* ZrPtSe2Te2 [P-3m1]: r2SCAN calculated bandgap energy 0.00 eV
* C3Te2 [Cmce], at 8 GPa: LDA calculated bandgap energy 0.00 eV
* In$_5$P$_3$Sb$_2$ [Imm2, No. 44], biaxially strained by +4.5% in the (001) plane, cell otherwise fixed: vdW-DF2 calculated bandgap energy 0.00 eV
* Ni5PtSi3 [Amm2]: OFR2 calculated bandgap energy 0.00 eV
* W$_3$Si$_2$ [P4/mbm, No. 127], -1% (001) biaxial strain: HSE06 calculated bandgap energy 0.00 eV
* Xe [Im$\bar{3}$m, No. 229], P = 1.5 GPa: HISS calculated bandgap energy 7.93 eV [experiment: Xe (solid, Fm-3m) at ambient pressure: band gap 9.3 eV (55 K)]
* C$_7$H$_7$ClO$_4$ [P$\bar{1}$, No. 2], +3% (010) biaxial strain: DSH calculated bandgap energy 5.83 eV
* BiAg$_4$ [C2/m, No. 12]: r2SCAN calculated bandgap energy 0.00 eV
* Pb2GeI6 [R-3m]: DD-RSH-CAM calculated bandgap energy 2.72 eV
* Y$_2$La$_2$Ge$_2$O [I4/mmm, No. 139]: PBEsol calculated bandgap energy 0.00 eV
* Hg$_3$Cd$_5$Se$_6$Te$_2$ [R3m, No. 160]: HSE06 calculated bandgap energy 0.16 eV
* GaCoVRu [F$\bar{4}$3m, No. 216], same cell size and shape as RuFeCoGa: PBEsol+DMFT calculated bandgap energy 0.00 eV
* PbCrF4 [C2/m]: HSE06 calculated bandgap energy 3.57 eV
* K2TiN2 [P-3m1], (0001)-plane biaxial strain: +2.4%, cell clamped out of plane: HSE06 calculated bandgap energy 0.00 eV
* Na$_2$TeF$_6$ [P$\bar{3}$1m, No. 162], P$\bar{3}$1m ordered phase, 67% dissimilar pairs: DSH calculated bandgap energy 8.00 eV
* Ga$_2$Pd$_3$ [P$\bar{3}$m1, No. 164]: r2SCAN calculated bandgap energy 0.00 eV
* CuLa$_2$LiO$_2$S$_2$ [P$\bar{4}$m2, No. 115]: vdW-DF-C09 calculated bandgap energy 2.16 eV
* NiBa$_3$N$_2$O [P4/mmm, No. 123]: SOGGA calculated bandgap energy 0.00 eV
* Mn$_4$LaCaAs$_4$ [P4/mmm, No. 123]: PBEsol calculated bandgap energy 0.00 eV
* CrHfN [P4/nmm, No. 129]: HSE06 calculated bandgap energy 0.00 eV
* SnCa$_2$Sr$_4$GeSe$_8$ [C2/m, No. 12], shear strain of +3.6% between the [001] and [010] directions: HSE06 calculated bandgap energy 2.26 eV
* Ba2Si3O8 [P21], -1.5% biaxial strain in the (001) plane: PBEsol+D3(BJ) (remark: doubtful: the cell isn't fully relaxed) calculated bandgap energy 4.75 eV
* CuLi$_2$AsS$_4$ [I$\bar{4}$2m, No. 121]: PBEsol0 calculated bandgap energy 2.73 eV
* SnInCu$_2$Ni$_2$ [P$\bar{6}$m2, No. 187]: SOGGA calculated bandgap energy 0.00 eV
* Ag$_5$TaMg$_4$ [P4/mmm, No. 123]: N12-SX calculated bandgap energy 0.00 eV
* W3Ru2Ni [P4/mmm]: PBEsol calculated bandgap energy 0.00 eV
* Sn$_2$NiCo [P2$_1$/m, No. 11]: HSE06 calculated bandgap energy 0.00 eV
* C2H12N12O4 [C2/c]: r²SCAN+D4 calculated bandgap energy 2.28 eV
* Ni$_5$Ag$_2$ [I4/mmm, No. 139]: PBEsol+DMFT calculated bandgap energy 0.00 eV
* Ru$_2$MnMg [R$\bar{3}$m, No. 166], +1.5% (0001) biaxial strain: HSE06 calculated bandgap energy 0.00 eV
* Sn$_3$S$_4$Te$_2$ [P$\bar{3}$m1, No. 164]: HSE06 calculated bandgap energy 0.00 eV
* Pb$_2$TiCaO$_6$ [P4mm, No. 99], -0.75% (001) biaxial strain: HSE06 calculated bandgap energy 1.66 eV